[r²SCAN] aluminum-doped 4H-SiC with a doping concentration of 10^20.5 cm⁻³, grown at 2200 °C, an anion share of 1 and a hydrogen pressure of 10^−0.5 bar (remark: hydrogen from H2 or its compound with the anion, whichever gives it the lower chemical potential): log10 of the holes per cm³ = 20.50, acceptor level = 0.160 eV, supersaturation = -0.153 eV